Simulation summary

Formula & Space group & Case & Method & Remark & Result \\
\hline
VMgN2 & R-3m & spins alternating (0001) planes & HSE06 & doubtful & computed band gap 0.85 eV \\
Cu2NiPd3 & P4/mmm & - & LDA (VWN) & - & net magnetic moment 0.21 μB per atom \\
Sn3Pd4Hf & R-3m & - & r²SCAN-L & - & volume 18.9 Å³ per atom \\
Mg5Se4Te & I4/m & - & QSGW & - & computed smallest direct gap 3.246 eV \\
NbTi2SiGe5 & C2 & at 8 GPa & r²SCAN+rVV10 & - & computed band gap 0.00 eV \\
TiWAlC & P-6m2 & - & PET-MAD-S 1.6 (machine-learned potential) & without LO-TO splitting & highest zone-center phonon frequency 643 cm⁻¹ \\
C7H4Br2O & P21 & - & vdW-DF3-opt1 & - & volume 12.6 Å³ per atom \\
Zn3BeS2Se2 & R3m & - & PBEsol & - & elastic constant C13 43.19 GPa; elastic constant C33 146.5 GPa; elastic constant C44 30.59 GPa; Poisson's ratio (Hill average) 0.296; longitudinal speed of sound in a polycrystal 5.170 km/s; transverse speed of sound in a polycrystal 2.783 km/s \\
C10H10Cl4N2Pt & C2/m & at 1.5 GPa & r²SCAN+rVV10+SOC & - & mean electron effective mass 2.33 electron masses \\
CH7N7O4 & Pc & -3% biaxial strain in the (001) plane, other dimensions held & HSE06+D3(BJ) & doubtful: the cell isn't fully relaxed & mean electron effective mass 5.46 electron masses \\
MoSrS4 & I41/amd & - & PBEsol & - & mean electron effective mass 0.52 electron masses \\
C6H4BrNO & P21 & at 2 GPa & r²SCAN+D4 & - & computed smallest direct gap 1.078 eV \\